First-principles data

| Formula | Space group | System | Functional | Result |
|---|---|---|---|---|
| ordered GeSe0.5Te0.5 | Cm, monoclinic | biaxially strained by +3% in the (001) plane, cell otherwise fixed | HSE06 hybrid DFT | mean distance to the nearest neighbour 2.674 Å; shortest distance from Se to its first shell of neighbours 2.599 Å; longest distance from Se to its first shell of neighbours 3.331 Å |
| Ti2Te3 | R-3 | +3% biaxial strain in the (10-10) plane, other dimensions held | r2SCAN meta-GGA | mean distance to the nearest neighbour 2.788 Å; shortest distance from Ti to its first shell of neighbours 2.777 Å; longest distance from Ti to its first shell of neighbours 3.127 Å |
| rock-salt TiC | Fm-3m, cubic | uniaxially strained by +1% along [110], zero transverse strain | r2SCAN meta-GGA | mean distance to the nearest neighbour 2.167 Å; shortest distance from C to its first shell of neighbours 2.167 Å; longest distance from C to its first shell of neighbours 2.177 Å |
| Pd5In | Cmmm, orthorhombic | under +3.6% shear between [010] and [100] | r2SCAN meta-GGA | mean distance to the nearest neighbour 2.731 Å; shortest distance from Pd to its first shell of neighbours 2.719 Å; longest distance from Pd to its first shell of neighbours 2.852 Å |